Calculated properties

PBEsol ΔSCF on r2SCAN+rVV10 geometries predicts that a Cl atom (in Cl3MoO; bonded to Mo) of reacted MoOCl4 (split into Cl3MoO (on Al and Ru) and Cl (on Al and Ru)) on bare RuAl(110) (coverage 1.00 per nm²) (remark: not checked against measurements; other products may be lower) has a ΔBE(Cl 2p3/2) vs. Cl bonded to Mo in MoOCl4(g) (adsorbate-free surface work function Φ added) of -2.93 eV.
r2SCAN ΔSCF on r2SCAN+rVV10 geometries predicts that a C atom (in C2H6N; bonded to 3 H and N; one of 2 alike) of reacted Sn(NMe2)4 (split into C6H18N3Sn (on Rh) and C2H6N (on Rh)) on clean Rh(111) surface (coverage 1.01 per nm²) (remark: its lab check passed, but had no case like this; other products may be lower) has an EB(C 1s) (EF = 0, calibrated to one experimental line) of 285.25 eV.
optB88-vdW//rev-vdW-DF2 gives the reaction CCHCH2CHCCH2CH2CO* + O* → CCHCH2CHCCHCH2CO* + OH* on Ir(111) (remark: not checked against measurements) a reaction energy with each species adsorbed separately of 0.26 eV.
PBEsol ΔSCF on HSE06 geometries gives a Si atom (bonded to 1 O at 1.68 Å and 3 Si at 2.30 to 2.33 Å; 3.9 Å from the defect's centre; 1.1 Å into the Si from the interface) at a Si vacancy (charge -1; spin moment 1 μB; 1.0 Å into the Si from the interface) in a stack of Si(110) with an overlayer of SiO2 (remark: atoms' shifts narrowly missed their lab check; one small model of the interface; the frozen core made Si's shifts 12% too large in test molecules) an initial-state Si 2p CLS vs. the mean line of the defect-free Si interior of -0.21 eV and a final-state contribution to the Si 2p core-level shift relative to the mean line inside defect-free Si of 0.37 eV.
LAK on r2SCAN geometries predicts that an O atom (neighbours Zn at 1.99 Å (which has 4 O), Zn at 2.00 Å (4 O), In at 2.10 Å (4 O), In at 2.21 Å (4 O); 2.78 Å from the defect) at an O vacancy (charge +1; the missing O was bonded to 2 In and 1 Zn; nearest metals In at 2.0 Å, Zn at 2.1 Å, In at 2.2 Å, Ga at 3.5 Å and In at 3.5 Å) in amorphous oxide with a metal composition of In:Ga:Zn = 4:2:3 (remark: a learned potential made the glass; it may ionize in a larger cell; this form is never the stable one in HSE06) has a Ns↑ − Ns↓ in the atom's PAW sphere of 0.015 electrons and an α minus β p-electron population in the atom's PAW sphere of 0.089 electrons.
rev-vdW-DF2 predicts that adsorbed SiClI2 on Si-terminated Mo3Si(110) (remark: this method missed its lab check) has a ΔEf [HCl(g)/SiH4(g)/HI(g)/H2(g) reference] of -4.32 eV.
HISS + transition-state theory with a kT/h prefactor predicts that a Si dangling bond (backed by two Si and one O) near the interface of HfO2 on Si(001) (0.6 Å into the Si from interface 2, the lower (001) face of Si against HfO2, total charge 0, reaction: Si-H → bare Si + H in a nearby bond) (remark: one path at one site in one model; the same calculation in HSE06 missed its lab check) has a lg(kf/s⁻¹), ZPE-corrected, at 125 °C of -23.5, a lg(kf/s⁻¹), ZPE-corrected, at 400 °C of -8.4, a log10(k_rev/s⁻¹) with zero-point energy correction at 125 °C of 5.8 and a log10(k_rev/s⁻¹) with zero-point energy correction at 400 °C of 8.9.
r2SCAN predicts that an O atom (bonded to 1 Ga and 3 Zn; 3.45 Å from the defect) at an O vacancy (charge +2; the missing O was bonded to 1 Ga and 2 Zn; nearest metals Zn at 1.9 Å, Zn at 2.0 Å, Ga at 2.2 Å, Zn at 3.3 Å and Ga at 3.5 Å) in amorphous InGaZnO4 of low density (5.24 g/cm³) (remark: not checked against measurements; a learned potential made the glass; without the cell's charged background, about 0.2 eV higher per unit of positive charge; with the core hole its sign may differ) has an initial-state O 1s core-level binding energy shift relative to the O average in the defect-free film of 0.39 eV and an initial-state O 1s core-level binding energy shift relative to the same atom in the defect-free structure of 0.11 eV.
r2SCAN+rVV10 predicts that a surface Ni atom (bonded to H and 4 Si, and to Ge of the adsorbate; 0.3 Å above the adsorbate-free surface's top heavy atom) beside intact adsorbed GeH4 on bare NiSi(010), in the setting Pnma, whose b is the shortest axis (coverage 0.89 per nm²) (remark: the thin slab distorts; the surface is metastable, as it has a lower form; partly dissociated, with a bond stretched by over 18%; at best metastable, as a reacted form is lower) has an internuclear distance of the nickel-hydrogen bond of 1.58 Å, a shortest Ni–Si bond of 2.27 Å, a largest bond length d(Ni–Si) of 2.42 Å and a Ni(surface)-Ge(adsorbate) bond distance of 2.35 Å.
r2SCAN+rVV10//rev-vdW-DF2 gives solid-phase IrF6 (molecular crystal, space group Pnma, 4 formula units per primitive cell) (remark: the same calculation in rev-vdW-DF2 missed its lab check on differences between like compounds) an electronic sublimation energy (no vibrational corrections) of 54.8 kJ mol⁻¹ and an enthalpy change on sublimation at 298 K of 49.7 kJ mol⁻¹.
RPBE//rev-vdW-DF2 gives the decomposition of surface-bound PF2O to surface-bound PFO and fluorine adatom on Ru(0001) an Ea from the adsorbed reactant of 0.90 eV.
r2SCAN+rVV10 gives orthorhombic Pca2₁ HfO2 with Ce on 12.5% of cation sites, the dopants ordered in consecutive neighbouring cation planes perpendicular to the polar phase's a axis (stress-free, Hf28Ce4O64 cell) a direction-averaged clamped-strain static permittivity of 23.4, a static dielectric constant for E ∥ a (long axis), clamped cell of 20.6, a low-frequency dielectric constant along [010], clamped cell of 24.9 and a static dielectric tensor component ε33 at fixed strain, with 3 along the polar axis c of 24.8.